Simulation summary

r2SCAN+rVV10 run on Ir9MnMo2 (P6_3/mmc, #194) finished: V/N = 14.2 Å³/atom
r2SCAN+rVV10 run on La3MoS6 (Pnnm) finished: V/N = 22.8 Å³/atom